{"compound": "vanadium digermanide (VGe2)", "space_group": "I4/mmm, no. 139", "method": "r2SCAN", "mean atomic volume [Å^3/atom]": 14.5}
{"compound": "CaHf31C16N16(10-11)", "space_group": "R3m, no. 160", "method": "r2SCAN", "remark": "on the CaHf7C4N4 side of (10−11), C next to Hf, H to C", "final-state energy for CH4 dissociation onto adjacent sites (r2SCAN) [eV]": 0.04}
{"compound": "HgMnTeO6", "space_group": "P312, no. 149", "method": "r2SCAN+U", "magnetic moment [μB per atom]": 0.33}
{"compound": "NaPtGa2", "space_group": "Pnma, no. 62", "method": "r2SCAN+rVV10", "incompressibility [GPa]": 87}
{"compound": "WCo5", "space_group": "P6_3/mmc, no. 194", "method": "r2SCAN", "G-modulus [GPa]": 110, "E [GPa]": 289}
{"compound": "NiRu3Os6Cu6Zn2H2", "space_group": "P3m1, no. 156", "method": "r2SCAN", "mean atomic volume [Å^3/atom]": 12.1}
{"compound": "MgAl2Si2O8", "space_group": "Cmce", "system": "(120) surface", "method": "r2SCAN", "surface formation energy [J m-2]": 1.03}
{"compound": "Cs2La2AsS2", "space_group": "R-3m, no. 166", "method": "r2SCAN+rVV10", "theoretical density [g/cc]": 4.19, "energy above the convex hull of competing phases [meV atom⁻¹]": 24, "cohesive energy Ec [eV atom⁻¹]": 4.51, "electronic DOS g(EF) [per eV per atom]": 0.33}